Simulation summary

Formula, Symmetry, Case, Method, Remark, Result
W5Nb2Al, "Pm, monoclinic", -, DFT-PBEsol, -, atomic volume 16.0 A^3/atom
GaIn5As2Sb4, "P1, triclinic", "neutral Sb-site vacancy (V(Sb)) (site 2 of 4), periodic cell with 36 atoms", DFT (r2SCAN), -, calculated widest gap in the density of states around EF 0.311 eV; calculated energy gap between occupied and unoccupied states 0.000 eV
ZnPtSr, "P4/nmm, tetragonal", "neutral Sr-site vacancy (V(Sr)), periodic cell with 24 atoms", DFT (r2SCAN), -, mean density of states in a window of roughly ±0.4 eV centred on EF 0.320 states/eV per atom
ordered TiTaGe1.5Si2.5, "C2, monoclinic", "neutral Ti-site vacancy (V(Ti)) (next to 4 Ge, 6 Si and 4 Ta), pure-element reservoirs, 24-atom supercell", hybrid DFT (HSE06), doubtful: it includes the strain energy of another functional's geometry, E_form 3.69 eV
Pd3V, "Pm-3m, cubic", "Lu atom occupying a Pd lattice site (Lu(Pd)), 1-in-24 replacement", DFT (r2SCAN), -, mean density of states in a window of roughly ±0.4 eV centred on EF 0.784 states/eV per atom; DOS spin polarization near EF 63.87 %; net magnetic moment of the simulation cell (spin only) 15.35 Bohr magnetons; maximum site-projected spin moment 1.994 Bohr magnetons
Hg2Cd3MgTe6, "P1, triclinic", "Ga atom occupying a Hg lattice site (Ga(Hg)) (site 1 of 2), 1-in-4 replacement", SevenNet-0 (machine-learned potential), -, substitution energy E_sub -0.30 eV
AgNa4I5, "R-3m, rhombohedral", -, PET-OMat-S (machine-learned potential), -, atomic volume 33.6 A^3/atom
ordered Ba0.5Sr0.5Te, "R3m, rhombohedral", "(11-20) facet, t_film = 11.7 Å", PBEsol+D3(BJ), -, electron affinity (EA) 1.87 eV
Ru2CaBa3O9, "P-3m1, trigonal", "Cu atom occupying a Ru lattice site (Cu(Ru)), doped with 16.7% copper", hybrid DFT (HSE06), "doubtful: the cells may be in different spin or electronic states, so their differences needn't come from the stated change", mean density of states in a window of roughly ±0.4 eV centred on EF 0.089 states/eV per atom
scrutinyite (lead dioxide), -, "(010) facet, t_film = 11.9 Å", HSE12s, doubtful: it includes the strain energy of another functional's geometry, surface energy γ 1.02 J m⁻²
TlYSSe, "P63mc, hexagonal", "(11-20) facet, t_film = 4.0 Å", HISS, -, calculated band gap Eg 3.68 eV
Fe8Si, I4/mmm, -, DFT-PBEsol, doubtful, formation energy per atom -0.11 eV per atom
ordered Hf2Ge0.5Si0.5, "I422, tetragonal", "neutral Hf-site vacancy (V(Hf)), periodic cell with 24 atoms", vdW-DF-cx, -, mean density of states in a window of roughly ±0.4 eV centred on EF 0.692 states/eV per atom
Pt5NiGe3, Amm2, "(010) surface, 11.5 Å film", DFT-PBEsol, -, surface energy γ 1.45 J m⁻²
Zn11Sr, "I41/amd, tetragonal", "Hg atom occupying a Zn lattice site (Hg(Zn)) (site 1 of 3), 1-in-22 replacement", HSE03, -, mean density of states in a window of roughly ±0.4 eV centred on EF 0.186 states/eV per atom
Cu3Au-type Pt3Ti, -, "Li atom occupying a Pt lattice site (Li(Pt)), 1-in-24 replacement", hybrid DFT (HSE06), -, substitution energy E_sub 0.71 eV
ScAl2, P63/mmc, -, DFT (r2SCAN), -, unit-cell parameter a 5.332 Å; length of lattice vector c 8.758 Å
RhCaSi, "P4/nmm, tetragonal", "(100) facet, t_film = 10.2 Å", hybrid DFT (HSE06), -, mean density of states in a window of roughly ±0.2 eV centred on EF 0.413 states/eV per atom
PtY5Te4, "I4/mmm, tetragonal", -, hybrid DFT (HSE06), doubtful, mean density of states in a window of roughly ±0.2 eV centred on EF 0.495 states/eV per atom
ordered W0.625Mo0.375, "P4/mmm, tetragonal", "(110) facet, t_film = 4.4 Å", DFT (r2SCAN), -, work function 4.51 eV
Hf2ZnSi, P-1, "Ni substituting for Si, 1 in 8", PET-OMat-S (machine-learned potential), -, substitution energy E_sub 1.37 eV
PdNiAuIn2, P3m1, -, SCAN+rVV10, doubtful: it includes the strain energy of another functional's geometry, formation energy per atom -0.32 eV per atom
ordered Cd0.5Zn0.5S0.75Se0.25, "R3m, rhombohedral", "(11-20) facet, t_film = 8.0 Å", hybrid DFT (HSE06), -, ionization potential (IP) 6.54 eV
IrFe2Zr3, "P4/mmm, tetragonal", -, DFT (r2SCAN), -, total magnetic moment per atom 0.21 μB per atom
ZrSc5N6, "C2/m, monoclinic", -, DFT (r2SCAN), -, mean density of states in a window of roughly ±0.4 eV centred on EF 0.126 states/eV per atom; Hill-averaged shear modulus GH 172.7 GPa; isotropic Young's modulus in the Voigt–Reuss–Hill (VRH) scheme 411.2 GPa; Poisson's ratio (Hill) 0.191; longitudinal sound speed in the polycrystalline material 9.675 km s⁻¹; S-wave velocity of the polycrystalline material 5.981 km s⁻¹
In3AuMg12, "P4/mmm, tetragonal", "neutral Mg-site vacancy (V(Mg)) (site 5 of 5), pure-element reservoirs, 32-atom supercell", PET-OMat-S (machine-learned potential), -, E_form 0.63 eV
SnMgNa2Se4, "I-4, tetragonal", "(100) facet, t_film = 13.8 Å", HISS, -, calculated minimum direct band gap 2.968 eV
ordered In0.6Ga0.4Te, "I4/mmm, tetragonal", -, hybrid DFT (HSE06), doubtful: it includes the strain energy of another functional's geometry, formation energy per atom -0.29 eV per atom
Li2RbF3, "Immm, orthorhombic", -, SevenNet-l3i5 (machine-learned potential), -, Hill-averaged shear modulus GH 16.02 GPa; isotropic Young's modulus in the Voigt–Reuss–Hill (VRH) scheme 42.62 GPa; Poisson's ratio (Hill) 0.330
Hf3Co2Zn3, P31m, -, r²SCAN+rVV10, -, mean density of states in a window of roughly ±0.4 eV centred on EF 0.633 states/eV per atom
HfMn3Pt12, P4/mmm, "neutral Pt vacancy (site 3 of 5), 32-atom cell, from the pure elements", DFT (r2SCAN), -, E_form 1.97 eV
NaBi2NbO6, P21/c, -, DFT-PBEsol, -, atomic volume 13.6 A^3/atom